Calculated properties

Task: estimate the PBEsol result for 15R-ZnS (R3m) (+1.5% biaxial strain in the (0001) plane).
Answer: electron effective mass m* 0.17 m₀
Measurements on unstrained ZnS (phase not stated) find an electron mass of 0.28 m_e (at Γ).

Q: What does PBEsol give for AgGaSe2 (P42/m)?
A: The electron effective mass m* is 0.84 m₀.

Task: estimate the r²SCAN+D3(BJ) result for C$_3$H$_5$N$_9$ (P$\bar{1}$, triclinic) (+3% equibiaxial strain in (001)) (remark: doubtful: the cell isn't fully relaxed).
Answer: electron effective mass m* 2.42 m₀

Task: estimate the r²SCAN+D3(BJ) result for Ga7AlSe5S3 (P3m1) (+2.25% shear strain between [1-100] and [11-20]).
Answer: electron effective mass m* 0.51 m₀

Q: What does LAK give for PdCs$_2$S$_2$ (Immm, orthorhombic) (remark: doubtful)?
A: The electron effective mass m* is 1.54 m₀.

Q: What does r²SCAN+D3(BJ) give for C$_4$H$_5$N$_3$O$_5$ (P$\bar{1}$, triclinic) (external pressure of 1 GPa) (remark: doubtful)?
A: The electron effective mass m* is 4.77 m₀.

Q: What does AM05 give for YAuO2 (P63/mmc) (+3% uniaxial strain along [11-20], other dimensions held)?
A: The electron effective mass m* is 0.46 m₀.

Q: What does EV93 give for S (R$\bar{3}$, rhombohedral) (external pressure of 1.5 GPa) (remark: doubtful)?
A: The electron effective mass m* is 1.21 m₀.

Task: estimate the PBEsol result for Lu$_4$SrBa$_2$O$_9$ (R32, rhombohedral).
Answer: electron effective mass m* 0.44 m₀

Q: What does r2SCAN give for In$_2$S$_3$ (Cc, monoclinic) (uniaxial ε_[010] = -4.5%, ε$_⊥$ = 0)?
A: The electron effective mass m* is 0.22 m₀.

Task: estimate the PBEsol result for LiRbSiF$_6$ (P312, trigonal).
Answer: electron effective mass m* 0.62 m₀

Task: estimate the HSE06+D3 result for C$_{10}$H$_{10}$O$_4$S$_2$ (P$\bar{1}$, triclinic) (external pressure of 6 GPa).
Answer: electron effective mass m* 1.20 m₀